Crystal, Symmetry, System, Method, Result
InGa3N4, R3m, +3% shear strain between [0001] and [1-100], GFN1-xTB (tight binding), E_strain 1.604 meV per atom; shear stress σ_s 1.240 GPa
Y4Zn4AlPb, P4/m, -2.4% biaxial strain in the (100) plane, PET-MAD-S 1.6 (machine-learned potential), E_strain 10.53 meV per atom; average in-plane stress (tensile positive) -3.304 GPa